DFT results

ordered Mg0.5Cd0.5S0.5Te0.5 (R3m, no. 160), (11-20)-oriented surface, 10.8 Å thick film by r²SCAN+D3(BJ)-ATM -> surface energy σ 0.40 J/m2
Ti2Pt3 (Cmcm), (010) surface, 4.7 Å film by EAM (force field) -> surface energy σ 1.76 J/m2
Heusler ScPt2In, (110)-oriented surface, 11.5 Å thick film by LDA (remark: doubtful: it includes the strain energy of another functional's geometry) -> surface energy σ 1.36 J/m2
Co3PdNi (R3m, no. 160), (11-20)-oriented surface, 7.6 Å thick film by EAM (force field) -> surface energy σ 1.97 J/m2
InBiTe (Pnma, no. 62), (010)-oriented surface, 4.4 Å thick film by LDA (remark: doubtful: it includes the strain energy of another functional's geometry) -> surface energy σ 0.47 J/m2
BaNi2Ga2 (I4/mmm), (100) surface, 4.2 Å film by r²SCAN -> surface energy σ 0.81 J/m2
CsTiSeS2 (P-1, no. 2), (100)-oriented surface, 10.8 Å thick film by HSE -> surface energy σ 0.24 J/m2
Ag7Cu2 (P-1, no. 2), (100)-oriented surface, 14.4 Å thick film by HSE (remark: doubtful: it includes the strain energy of another functional's geometry) -> surface energy σ 1.00 J/m2
La2Ir2Cu (Immm, no. 71), (100)-oriented surface, 8.6 Å thick film by GGA-PBEsol -> surface energy σ 1.25 J/m2
Fr2Se (Fm-3m, no. 225), (110)-oriented surface, 8.9 Å thick film by GGA-PBEsol -> surface energy σ 0.19 J/m2
ScV2 (I4/mmm, no. 139), (110)-oriented surface, 9.0 Å thick film by HSE (remark: doubtful: it includes the strain energy of another functional's geometry) -> surface energy σ 2.13 J/m2
MgPtNiAl (F-43m, no. 216), (110)-oriented surface, 8.5 Å thick film by HSE (remark: doubtful: it includes the strain energy of another functional's geometry) -> surface energy σ 1.28 J/m2